| Formula | System | Functional | Remark | Result |
|---|---|---|---|---|
| interstitial O near the interface of Al2O3 on Ga-terminated GaAs(001) | 0.5 Å into the GaAs from interface 2, the lower cation-terminated (001) face of GaAs against Al2O3, bonded to 1 As + 1 Ga at charge 0, bonded to 1 Al + 2 Ga at charge -2 | HSE06 | one site in one model; its depth differs with its charge; this method missed its lab check | isotropic As-75 hyperfine coupling of the atom with the most spin (charge state -1) 91.9 MHz |
| a C dangling bond (backed by three Si) with As in place of the C near the interface of SiO2 on the polar faces of 4H-SiC | 1.0 Å into the 4H-SiC from interface 2, the C face, (000-1), of 4H-SiC against SiO2 | HSE06 | one site in one model; this method missed its lab check | isotropic As-75 hyperfine coupling of the atom with the most spin (charge state +1) -16.5 MHz |